{"formula": "a-InGaZnO4 obtained at a quenching rate of 270 K ps⁻¹", "case": "In atom (bonded to 6 O; 2.49 Å from the defect) at interstitial H (charge +1; as a hydroxyl; nearest metals In at 2.5 Å, Zn at 2.5 Å, Zn at 2.7 Å, Zn at 2.7 Å and In at 2.7 Å)", "xc": "LAK on r2SCAN geometries", "remark": "such values missed their lab check, which had only other elements; a learned potential made the glass", "indium-115 quadrupolar coupling C_Q [MHz]": -99}